Computed values

potassium lanthanum sulfide in P63/mmc by BEEF-vdW => Debye temperature ΘD from the average sound velocity 268.7 K